PrOs₄B₄ in P4₂/n
functional: DFT (r2SCAN)
formation energy per atom: -0.43 eV atom⁻¹

perovskite SmScO₃
functional: DFT (r2SCAN)
crystal density: 6.37 g cm⁻³
signed distance to the hull of all other phases (positive above): -25 meV/atom